Boltzmann equation in r²SCAN gives KLiS (P4/nmm) a mean lattice thermal conductivity in r2SCAN at 300 K of 3.34 W/(m K). Boltzmann equation in r²SCAN predicts that eitelite Na2Mg(CO3)2 has a mean lattice thermal conductivity in r2SCAN at 300 K of 3.25 W/(m K), a ratio of the best direction's lattice thermal conductivity to the worst's at 300 K by the Boltzmann equation in r2SCAN of 1.31, a lattice thermal conductivity in its worst direction at 300 K by the Boltzmann equation in r2SCAN of 2.68 W/(m K) and a mean width of the phonons, as a share of their frequency, at 300 K by the Boltzmann equation in r2SCAN of 3.6 %. Boltzmann equation in r²SCAN gives baddeleyite-type scandium oxide fluoride a mean lattice thermal conductivity in r2SCAN at 300 K of 8 W/(m K), a ratio of the best direction's lattice thermal conductivity to the worst's at 300 K by the Boltzmann equation in r2SCAN of 1.46, a lattice thermal conductivity in its worst direction at 300 K by the Boltzmann equation in r2SCAN of 6.44 W/(m K) and a mean width of the phonons, as a share of their frequency, at 300 K by the Boltzmann equation in r2SCAN of 1.9 %.